First-principles data

1. Rb₂Sr₂Ca₅ (space group P4/nmm, no. 129): r2SCAN+rVV10 (remark: the magnetic order is undecided) largest atomic moment 0.05 μB, magnetisation 0.01 T, size of the spin polarisation at Fermi level 19 %, lead of parallel spins over the best other order 7 meV per magnetic atom